Simulation summary

We ran r²SCAN+rVV10 on CsTi6SnBi3 intermetallic (space group C2/m, no. 12) and found that its heat of formation is -0.4 eV per atom.

We ran r2SCAN on mercury aluminum telluride (HgAl2Te4) (space group I-42m, no. 121) and found that its heat of formation is -0.5 eV per atom.

We ran r²SCAN+rVV10 on scandium hafnium carbide (Sc3HfC3) (space group Pm-3m, no. 221) and found that its heat of formation is -0.7 eV per atom.

We ran HSE06+D3 on AgIn3P2Se2 (space group P-4m2, no. 115) and found that its heat of formation is -0.4 eV per atom.